DFT results

Q: What does r2SCAN molecular dynamics give for one impact of a neutral 5 eV H atom on clean Si(100)-p(2×2) with buckled dimers (incident along the normal, on a line that passes 1.79 Å from Si at the top and 0.84 Å from Si 1.4 Å below the top, slab at 0 K, depths below the host's highest atom, negative above it) (remark: the slab is thin for this impact; one trajectory, not a mean)?
A: The instantaneous penetration depth of the projectile at 0.3 fs is -2.51 Å, the instantaneous penetration depth of the projectile at 2.3 fs is -1.88 Å, the instantaneous penetration depth of the projectile at 4.2 fs is -1.25 Å, the instantaneous penetration depth of the projectile at 6.1 fs is -0.62 Å, the instantaneous penetration depth of the projectile at 7.9 fs is -0.01 Å and the instantaneous penetration depth of the projectile at 9.8 fs is 0.59 Å.